Computed values

Task: estimate the DFT (r2SCAN) result for NaCu5S3 (P6322).
Answer: crystallographic density D_x 5.02 g cm⁻³, E_compound − E_competing phases -16 meV per atom, atomization energy per atom 3.71 eV per atom and electronic density of states at the Fermi level N(E_F) 0.06 per eV per atom